DFT-r2SCAN run on Ta (elemental tantalum) (space group Im-3m, #229), under (123)[11-1] shear, all other stress components relaxed finished: frequency of the softest non-translational phonon mode in a small supercell under 8.8% shear strain (negative values denote imaginary modes) = 1.35 THz
r²SCAN on r²SCAN+rVV10 geometries run on bare RuAl(110), F atom (bonded to C, and to Ru of the surface) of intact adsorbed CF3, coverage 1.00 per nm² (remark: at best metastable, as a reacted form is lower) finished: atoms-in-molecules (AIM) charge on F in the ground state = -0.65 e, Bader charge of F with the core hole (hole charge included) = 0.00 e, adsorbate Bader electron gain in the core-hole state (overstates charge transfer) = 0.46
r²SCAN on HSE06 geometries run on rutile tin(IV) oxide, defect pair of an interstitial hydrogen atom and a missing tin atom, charge -2, spin 1/2, about C1 symmetry, nucleus: Sn with 6 O at 2.06 to 2.08 Å, 3.58 Å from the atom with the most spin (remark: the isotropic part lacks core polarization) finished: Fermi contact term of the ¹¹⁹Sn hyperfine interaction = 31.2 MHz, ¹¹⁹Sn dipolar hyperfine coupling T (A∥ = a_iso + 2T) = -0.98 MHz
RPBE//rev-vdW-DF2 run on N2H4(ads) → 2 NH2(ads) on Mo(110) with 6.2 preadsorbed Br atoms per nm², cell cross-section 1.12 nm^2 finished: activation energy from the adsorbed reactant = 0.59 eV, reverse activation barrier from the separately adsorbed products = 3.07 eV, change in transition-state energy from the clean surface, with both energies relative to the gas = 0.72 eV
RPBE on r²SCAN+rVV10 geometries run on individual Ag atom on a free-standing 1H-MoS2 membrane with a defect cut from its upper face by removing one Mo and three S atoms bonded to it (remark: not checked against measurements; leaving the opening costs more) finished: out-of-plane diffusion barrier across the sheet from the top side, from the landing site = 0.44 eV, energy barrier for penetration through the sheet from below, measured from the landing site = 0.38 eV
r²SCAN-D4//ωB97X-D3(BJ) run on gaseous NiH(acac), name: (acetylacetonato)hydridonickel (remark: not checked against measurements) finished: vertical ionisation energy (VIE) = 8.42 eV, adiabatic ionization energy (AIE) = 7.91 eV, vertical electron affinity EA_v = 0.87 eV, electron affinity E(optimized neutral) − E(optimized anion) = 1.18 eV, vertical detachment energy of the anion = 1.59 eV
r²SCAN+rVV10 run on InP(110) (initially clean) + 6.1 HCl(ads) per nm², 1.47 nm^2 surface supercell (remark: a rebuilt layer, which a real surface needn't reach; this method missed its lab check on level shifts) finished: vacuum level shift relative to the unmodified surface, referenced to the electrostatic potential deep in the slab = 0.85 eV
rev-vdW-DF2 run on Ta(CH3NCH2) adsorbed on N-terminated ε-TaN(10-11) finished: d(Ta_ads–N_surf), shortest = 1.99 Å, shortest adsorbate-surface Ta-Ta bond length = 2.86 Å, d(C_ads–Ta_surf), shortest = 2.35 Å, Ta–C bond distance in the adsorbate = 2.31 Å, longest intra-adsorbate C-H bond length = 1.12 Å, Ta–N bond distance in the adsorbate = 1.95 Å